Simulation summary

When an adlayer of atomic Br on Si-terminated NbSi2(10-12) (1.53 nm² cell) is calculated with optB88-vdW//rev-vdW-DF2 (remark: not checked against measurements), the mean energy of formation per adsorbate from Br2(g) at 0.7 per nm² is -2.00 eV, the mean energy of formation per adsorbate from Br2(g) at 2.6 per nm² is -2.02 eV, the mean energy of formation per adsorbate from Br2(g) at 3.9 per nm² is -1.99 eV and the mean energy of formation per adsorbate from Br2(g) at 5.2 per nm² is -1.96 eV.

When an adlayer of NH2 on Ni(111) (0.85 nm² cell) is calculated with optB88-vdW//rev-vdW-DF2 (remark: not checked against measurements), the average formation energy per adsorbed species at 9.4 per square nanometre, relative to NH3 and H2 in the gas phase is -0.25 eV.

When adsorbed layer of P atoms on Al/Ni-terminated NiAl(110) (0.94 nm² cell) is calculated with RPBE//rev-vdW-DF2 (remark: not checked against measurements), the average formation energy per adsorbed species at 14.9 per square nanometre, relative to PH3 and H2 in the gas phase is -0.12 eV and the average formation energy per adsorbed species at 17.0 per square nanometre, relative to PH3 and H2 in the gas phase is -0.07 eV.

When a MeCp* layer on Rh(111) (1.01 nm² cell) is calculated with rev-vdW-DF2 (remark: not checked against measurements), the average formation energy per adsorbed species at 1.0 per square nanometre, relative to CH4 and H2 in the gas phase is 4.04 eV, the average formation energy per adsorbed species at 2.0 per square nanometre, relative to CH4 and H2 in the gas phase is 4.16 eV and the average formation energy per adsorbed species at 3.0 per square nanometre, relative to CH4 and H2 in the gas phase is 4.49 eV.

We ran r²SCAN+rVV10//rev-vdW-DF2 on F/Ru(0001) adlayer system with atomic F (1.02 nm² cell) and found that its mean energy of formation per adsorbate from F2(g) at 1.0 per nm² is -3.36 eV, its mean energy of formation per adsorbate from F2(g) at 3.9 per nm² is -3.35 eV, its mean energy of formation per adsorbate from F2(g) at 5.9 per nm² is -3.35 eV, its mean energy of formation per adsorbate from F2(g) at 7.9 per nm² is -3.30 eV, its mean energy of formation per adsorbate from F2(g) at 9.8 per nm² is -3.23 eV and its mean energy of formation per adsorbate from F2(g) at 11.8 per nm² is -3.16 eV.

We ran rev-vdW-DF2 on an adlayer of WCp on Si-terminated tetragonal WSi2(112) (1.24 nm² cell) (remark: not checked against measurements; at best metastable in rev-vdW-DF2; a forced packing, past saturation) and found that its E_f per adsorbate at 4.8 nm⁻² (average, referenced to W(s), CH4(g) and H2(g)) is 5.55 eV.

We ran RPBE//rev-vdW-DF2 on the SiH/C54-TiSi2(131) adlayer (Si/Ti-terminated substrate, axes a < b < c) (1.11 nm² cell) (remark: not checked against measurements; at best metastable in rev-vdW-DF2) and found that its average formation energy per adsorbed species at 10.9 per square nanometre, relative to SiH4 and H2 in the gas phase is -0.14 eV.

We ran RPBE//rev-vdW-DF2 on an adlayer of atomic Si on Si-terminated hexagonal MoSi2(10-11) (1.07 nm² cell) (remark: not checked against measurements) and found that its average formation energy per adsorbed species at 0.9 per square nanometre, relative to SiH4 and H2 in the gas phase is -0.40 eV, its average formation energy per adsorbed species at 3.7 per square nanometre, relative to SiH4 and H2 in the gas phase is -0.26 eV, its average formation energy per adsorbed species at 5.6 per square nanometre, relative to SiH4 and H2 in the gas phase is -0.12 eV, its average formation energy per adsorbed species at 7.5 per square nanometre, relative to SiH4 and H2 in the gas phase is -0.02 eV, its average formation energy per adsorbed species at 9.4 per square nanometre, relative to SiH4 and H2 in the gas phase is -0.02 eV and its average formation energy per adsorbed species at 11.2 per square nanometre, relative to SiH4 and H2 in the gas phase is 0.00 eV.

When an adlayer of CN on Si-terminated NiSi2(111) (1.15 nm² cell) is calculated with r²SCAN+rVV10//rev-vdW-DF2 (remark: not checked against measurements; the surface itself rearranges; lies above a mixture of thinner and denser layers in rev-vdW-DF2; may be far too high, as forms that rebuild the surface were set aside), the integral formation energy per adsorbate at 11.3 nm⁻² coverage, vs. CH4(g), NH3(g) and H2(g) is 3.29 eV and the integral formation energy per adsorbate at 14.8 nm⁻² coverage, vs. CH4(g), NH3(g) and H2(g) is 3.37 eV.

We ran optB88-vdW//rev-vdW-DF2 on C/Ir(211) adlayer system with atomic C (1.09 nm² cell) (remark: the surface itself rearranges; may be far too high, as forms that rebuild the surface were set aside) and found that its average formation energy per adsorbed species at 11.0 per square nanometre, relative to CH4 and H2 in the gas phase is 1.88 eV and its average formation energy per adsorbed species at 14.6 per square nanometre, relative to CH4 and H2 in the gas phase is 2.18 eV.

We ran RPBE//rev-vdW-DF2 on HCOO adsorbed on Mo(111) (1.2 nm² cell) (remark: lies above a mixture of thinner and denser layers in rev-vdW-DF2) and found that its integral formation energy per adsorbate at 10.0 nm⁻² coverage, vs. H2O(g), CH4(g) and H2(g) is 1.91 eV.

We ran optB88-vdW//rev-vdW-DF2 on an adlayer of atomic Cl on Ni-terminated δ-Ni2Si(100) (axes b < a < c) (1.05 nm² cell) (remark: not checked against measurements; the surface itself rearranges; at best metastable in rev-vdW-DF2) and found that its mean energy of formation per adsorbate from Cl2(g) at 11.5 per nm² is -1.35 eV and its mean energy of formation per adsorbate from Cl2(g) at 12.4 per nm² is -1.15 eV.